Computed values

Q: What does HSE06 on r2SCAN geometries give for an O atom (bonded to 2 In and 1 Ga; 3.50 Å from the defect) at an O vacancy holding one H (charge +1; as H on metal; the missing O was bonded to 3 In; nearest metals In at 1.9 Å, In at 2.1 Å, In at 2.1 Å, Zn at 3.2 Å and Zn at 3.4 Å) in amorphous InGaZnO4 of low density (4.75 g/cm³) (remark: such values missed their lab check; a learned potential made the glass)?
A: The ¹⁷O quadrupole coupling constant (C_Q) is 3.64 MHz.